WNi3Zn2 (space group P4/mmm), (110) surface, 7.5 Å film by PBEsol => surface energy 2.40 J/m²
ZnGeO3 (space group Pnma), P substituting for O (4-fold site), 1 in 24 by PBEsol => net spin moment of the cell 1 μB, largest spin moment on one atom 0.300 μB
rhombohedral UO₂F₂ (space group R3̄m, rhombohedral), two-dimensional (2D) nanosheet, layer count 2 by HSE06+D3(BJ) => electron affinity 5.26 eV
monoclinic TiHfSSe₃ (space group C2/m, monoclinic), two-dimensional (2D) nanosheet, layer count 2 by rVV10 => work function 5.54 eV